Within PBEsol, cubic Cs₂NaBiF₆ (space group Fm-3m) (in the Cs₂CuBiF₆ lattice) is found to have a calculated bandgap energy of 4.89 eV.
Within HSE06@PBE, α-quartz GeO₂ (space group P3₂21) (under 1.5 GPa pressure) is found to have a calculated bandgap energy of 5.35 eV. Experiment gives GeO2 (hexagonal, quartz type, P3121) at ambient pressure a band gap of 6.6 eV.
TaV2WCN3 (space group P3m1) was studied in r2SCAN+rVV10, where its calculated bandgap energy equals 0.00 eV.
wurtzite AlN (space group P6₃mc) (+1.6% strain along [0001], no Poisson relaxation) was studied in HSE06, where its calculated bandgap energy equals 5.28 eV. In experiments on unstrained AlN (2H, P63mc), the band gap is 6.2 eV (300 K).
orthorhombic ordered Sn₀.₁Si₀.₉ (space group Imm2) was studied in PBE, where its calculated bandgap energy equals 0.20 eV.
Within GW (G0W0@PBE), orthorhombic KNbO₃ is found to have a calculated bandgap energy of 3.18 eV.
Within PBE, rhombohedral ordered Cd₀.₄Zn₀.₆O (space group R3m) ((10-10) biaxial strain, ε_∥ = +3%, ε_⊥ = 0) is found to have a calculated bandgap energy of 0.00 eV. Measurements on Cd0.4Zn0.6O (alloy, wurtzite, P63mc) find an optical gap of 2.95 eV (direct, electrodeposited polycrystalline film, optical transmission).
Within GW (G0W0@LDA), trigonal SnPtS₄ (space group P3m1) (under biaxial strain of +1.6% in the (0001) plane) is found to have a calculated bandgap energy of 1.12 eV.